DFT results

When Ba2Pd6AuGe in C2/m is calculated with r²SCAN, the volume per atom is 22.1 Å³ per atom.

We ran r²SCAN+U+rVV10 on Co2CsCl7 in #11 and found that its volume per atom is 25.1 Å³ per atom.

We ran r²SCAN+rVV10 on Bi2Mn2Ca in #164 and found that its volume per atom is 27.7 Å³ per atom.

When Sn3CaSe4 in #6 is calculated with r²SCAN+rVV10, the volume per atom is 26.9 Å³ per atom.

We ran r²SCAN+U on MnLi5O4 in #2 and found that its volume per atom is 8.5 Å³ per atom.

We ran r²SCAN+rVV10 on PrSCl in #14 and found that its volume per atom is 27.6 Å³ per atom.

When Ce4S3Cl in #65 is calculated with r²SCAN, the volume per atom is 24.4 Å³ per atom.

We ran r²SCAN on GdLi3P2 in #164 and found that its volume per atom is 16.4 Å³ per atom.

When Cs2TlLaF6 in P21/c is calculated with r²SCAN, the volume per atom is 23.9 Å³ per atom.

We ran r²SCAN+U on Ti2SnP3O12 in #167 and found that its volume per atom is 13.3 Å³ per atom.

When Zr2MgN in #166 is calculated with r²SCAN, the volume per atom is 18.0 Å³ per atom.

We ran r²SCAN on Sc6GaP2S3 in C2/m and found that its volume per atom is 18.7 Å³ per atom.

When Pd5Ge2 in #15 is calculated with r²SCAN, the volume per atom is 15.4 Å³ per atom.

We ran r²SCAN on Ru2KO6 in #162 and found that its volume per atom is 15.1 Å³ per atom.

When PaPb2Br8 in #12 is calculated with r²SCAN+rVV10, the volume per atom is 35.4 Å³ per atom.

When LaAg3In2 in Cmmm is calculated with r²SCAN, the volume per atom is 22.7 Å³ per atom.

When Ga2Co2Ca in #129 is calculated with r²SCAN, the volume per atom is 16.6 Å³ per atom.

We ran r²SCAN+U on PuTl2O2F4 in #12 and found that its volume per atom is 17.8 Å³ per atom.

We ran r²SCAN on Hf7Zr3 in Immm and found that its volume per atom is 22.5 Å³ per atom.

We ran r²SCAN on filled skutterudite SnCo4Sb12 and found that its volume per atom is 22.4 Å³ per atom.

When Fe7Ni in Im-3m is calculated with r²SCAN, the volume per atom is 11.6 Å³ per atom.

We ran r²SCAN on DyLi3Se3 in #148 and found that its volume per atom is 22.0 Å³ per atom.

When MnAgTl2Cl6 in #87 is calculated with r²SCAN+U+rVV10, the volume per atom is 24.8 Å³ per atom.

When Y6AgIn2 in P42/mnm is calculated with r²SCAN, the volume per atom is 28.3 Å³ per atom.

We ran r²SCAN on EuHPO4 in #14 and found that its volume per atom is 12.1 Å³ per atom.

We ran r²SCAN on Ta2VRu5B2 in P4/mbm and found that its volume per atom is 12.7 Å³ per atom.

When AuGe2Te4 in #111 is calculated with r²SCAN+rVV10, the volume per atom is 31.1 Å³ per atom.

When SnCuDy3Se7 in #173 is calculated with r²SCAN, the volume per atom is 24.3 Å³ per atom.

We ran r²SCAN on MgNi4Zn5 in P4/mmm and found that its volume per atom is 12.6 Å³ per atom.

We ran r²SCAN on Pd3Ti2Sc in #65 and found that its volume per atom is 16.5 Å³ per atom.

We ran r²SCAN+rVV10 on YbNaFr2I6 in #225 and found that its volume per atom is 44.2 Å³ per atom.

When Sn4AgSc2 in #139 is calculated with r²SCAN, the volume per atom is 23.9 Å³ per atom.